Compound, Space group, System, Theory, Result
rhombohedral Ni₃Au₃Te₈, R3̄m, "Bi_Au center (6-fold site), 1/6 substitution", r²SCAN, cell length a 7.842 Å; unit-cell edge length c 20.29 Å; average of the 6 shortest interatomic distances from the doping site 3.086 Å; change in average atomic volume 2.607 %
orthorhombic InGa₃As₂P₂, Pmm2, -, HSE06, cell length a 3.999 Å; b 8.039 Å; unit-cell edge length c 5.687 Å; theoretical density 4.866 g/cm^3; average nearest-neighbor distance 2.422 Å; mean interatomic distance between gallium and its 4 nearest neighbouring atoms 2.424 Å
rhombohedral MgCdZn₂O₄, R3m, "Sn_Cd center, 1/4 substitution", r²SCAN, cell length a 3.280 Å; unit-cell edge length c 33.34 Å; average of the 4 shortest interatomic distances from the doping site 2.183 Å; change in average atomic volume 0.558 %
FeSi₂, -, "thin (110)-oriented layer, ≈8-Å-thick layer", PBEsol, cell length a 3.775 Å; b 5.338 Å; average nearest-neighbor distance 2.312 Å; vertical distance between the top and bottom atoms 5.971 Å